DFT results

* Cu2InAlSe4 (space group I-4), (102) surface: r2SCAN surface energy 0.5 J/m2
* SrGaGe (space group P63/mmc), (10-14) face: r2SCAN surface energy 0.6 J/m2